r²SCAN+rVV10 gives the etch step (*N)2(*NH)SiCl + HCl(g) → (*N)(*NH)SiCl2 + *NH (HCl breaking the Si-N back bond (to *N)) on β-Si₃N₄(0001) with 6.0 × 10¹⁴ NH₂/cm² and 6.0 × 10¹⁴ NH/cm² (1.50 nm² cell) a length of the new Si-Cl bond in the product of 2.36 Å and a length of the new N-H bond in the product of 1.01 Å.